Simulation summary

Formula & Space group & Case & Functional & Remark & E$_{surf}$ [J/m^2] \\
\hline
ZrTaN$_{2}$ & P4/mmm & (100)-oriented surface & r²SCAN+rVV10 & - & 2.4 \\
YPt$_{2}$Ge & Pnma & (101)-oriented surface & r²SCAN+rVV10 & - & 1.6 \\
Cs2Mg3SnP4 & Cm & (010) surface & r2SCAN & - & 0.5 \\
NaTl-type NaIn & - & (110)-oriented surface & r2SCAN & - & 0.5 \\
Ca$_{7}$MgTi$_{8}$O$_{24}$ & I$\bar{4}$m2 & (114)-oriented surface & r2SCAN & - & 1.2 \\
TaNb$_{4}$C$_{4}$ & Cm & (10$\bar{1}$)-oriented surface & r2SCAN & - & 2.1 \\
CuInSnSe$_{4}$ & I$\bar{4}$ & (213)-oriented surface & r²SCAN+rVV10 & may be polar & 0.6 \\
HfZr$_{2}$ & P6/mmm & (11$\bar{2}$1)-oriented surface & r2SCAN & - & 2.0 \\